Simulation summary

PBEsol run on rock-salt TaC (Fm-3m), (001) surface, 4.4 Å film finished: DOS within ~0.2 eV of EF = 0.365 states/eV per atom